DFT results

PBEsol+DMFT gives MoPt2 [Immm] (-3% uniaxial strain along [010], other dimensions held) a calculated energy gap of 0.00 eV.